Simulation summary

TiSnSe [P4/nmm] / DFT (PBEsol) / formation energy: -0.6 eV per atom
AlPd$_{2}$ [P6$_{3}$/mmc] / DFT (r2SCAN) / density of electronic states g(E) within roughly 0.2 eV on either side of the Fermi level: 0.266 states/eV per atom / G$_{Hill}$: 45.24 GPa / aggregate Young's modulus Y (VRH): 125.0 GPa / second-order elastic constant C$_{11}$: 256.7 GPa / second-order elastic constant C$_{12}$: 192.5 GPa / second-order elastic constant C$_{13}$: 102.9 GPa